Computed values

HISS gives the (010) Pb4SSe4Sn surface [C2/m, No. 12] (film 8.5 angstroms in thickness) a computed smallest direct gap of 1.673 eV.
HSE06 predicts that ruthenium-site iridium in CsCl-type ruthenium monosilicide [Pm-3m, No. 221] (1/16 substitution) has a density of states within about 0.4 eV of the Fermi level of 0.115 states/eV per atom.
TM gives Ge7Si [Cm, No. 8] (remark: doubtful: the gap is so narrow that the bands may be crossed or inverted) a computed band gap of 0.1 eV.
r2SCAN predicts that the (010) surface of ZrNbSi [Pnma] (5.4 Å film) has a work function of 3.6 eV.
N12-SX gives an isolated sheet of BrClZr [R3m, No. 160] (3 monolayers) a computed smallest direct gap of 1.313 eV.
rev-vdW-DF2 predicts that a neutral zinc self-interstitial in Hf3In2PdPt2Zn [Cm, No. 8] (27-atom supercell, referenced to the pure elements) (remark: doubtful: it includes the strain energy of another functional's geometry) has a defect formation energy of 2.5 eV.
r2SCAN gives a neutral scandium vacancy in scandium palladium silicide (ScPd5Si) [P4/mmm, No. 123] (28-atom supercell, referenced to the pure elements) a defect formation energy of 5.1 eV.
r2SCAN predicts that the (100) GaIn2PSb2 surface [I-4m2, No. 119] (film 4.4 angstroms in thickness) has a mean distance to the nearest neighbour of 2.565 Å, a distance between the film's outermost nuclei of 4.026 Å and a shortest distance between two atoms of 2.478 Å.
PBEsol predicts that magnesium mercury fluoride (MgHgF2) [R-3m, No. 166] has a volume of 18 Å³ per atom.
r2SCAN gives Ag9Zn2Ga intermetallic [P4/mmm, No. 123] a density of states within about 0.4 eV of the Fermi level of 0.290 states/eV per atom.
r2SCAN predicts that a (010)-oriented surface of strontium calcium indium arsenide (Sr2CaIn2As4) [C2/m, No. 12] (film 8.5 angstroms in thickness) has an ionization potential of 3.8 eV.
CAM-B3LYP gives a neutral tin antisite on the germanium site (next to 1 Ge and 3 Sn) in Ge5Si4Sn7 [P1, No. 1] (supercell of 32 atoms) a computed widest gap near the Fermi level of 1.688 eV and a computed gap between filled and empty levels of 1.688 eV.
SOGGA gives Ti5Sn intermetallic [Cmmm, No. 65] (remark: doubtful: it includes the strain energy of another functional's geometry) an energy of formation of -0.2 eV per atom.
r2SCAN gives the (110) MnP-type zirconium monotelluride surface (film 6.7 angstroms in thickness) (remark: doubtful: the cells may differ in a second way, such as a distortion that only some of them made, so their differences needn't come from the stated change) a density of states within about 0.2 eV of the Fermi level of 0.612 states/eV per atom.
r2SCAN predicts that a (001)-oriented surface of zirconium iron silicide (ZrFe4Si2) [P42/mnm, No. 136] (film 3.7 angstroms in thickness) has a work function of 4.7 eV.
r2SCAN gives cobalt-site nickel (next to 8 Co and 4 Pd) in Co5Pd3 intermetallic [I4/mmm, No. 139] (Ni doping level: 5%) (remark: doubtful: differences from other cells or methods may come from unequal k-meshes, smearings or other settings) a net spin moment of the cell of 42.32 μB.
PBEsol predicts that a neutral indium vacancy (next to 4 As) in As3In4N [P-4m2, No. 115] (supercell of 32 atoms) (remark: doubtful) has a net spin moment of the cell of 0.141 μB and a largest spin moment on one atom of 0.013 μB.
r2SCAN predicts that vanadium-site hafnium in Ta2VRu5 intermetallic [Pbam, No. 55] (1/4 substitution) has a density of states within about 0.4 eV of the Fermi level of 0.519 states/eV per atom.
PBEsol gives indium-site magnesium (site 3 of 3) in In3N2P [Cmc21, No. 36] (1/12 substitution) a density of states within about 0.4 eV of the Fermi level of 0.106 states/eV per atom.
r2SCAN predicts that the (11-20) surface of RuRhCoAl3 [P3m1] (6.2 Å film) has a mean distance to the nearest neighbour of 2.492 Å, a distance between the film's outermost nuclei of 4.209 Å and a shortest distance between two atoms of 2.438 Å.
HSE06 predicts that a (001)-oriented surface of magnesium cadmium oxide (MgCdO2) [Pmmn, No. 59] (film 12.8 angstroms in thickness) has a surface energy of 1.2 J/m².
SevenNet-0 (machine-learned potential) predicts that Pb substituting for Ge in BeCdGeO4 [I-4] (1 in 5) has a substitution energy of 3.8 eV.
HSE06 gives a neutral Cl vacancy (site 2 of 3) in TlZnCl3 [Cc] (30-atom cell) a computed widest gap near the Fermi level of 2.371 eV, a computed gap between filled and empty levels of 1.441 eV, a net spin moment of the cell of 1 μB and a largest spin moment on one atom of 0.166 μB.
LDA predicts that a (001)-oriented surface of VGa2Al8 intermetallic [P-1, No. 2] (film 6.9 angstroms in thickness) (remark: doubtful: it includes the strain energy of another functional's geometry) has a surface energy of 1.1 J/m².